DFT results

crystal, space group, case, functional, density of states within about 0.4 eV of the Fermi level [states/eV per atom]
Ag3GaTe4, I-42m, "neutral B interstitial, 32-atom cell", DFT-HSE06, 0.432